Mo(110), with half a layer of O in threefold hollows (2×1), intact adsorbed SiMe3Cl, coverage 0.89 per nm² by r2SCAN on r2SCAN+rVV10 geometries (remark: at best metastable, as a reacted form is lower) -> work function with the adsorbate 3.98 eV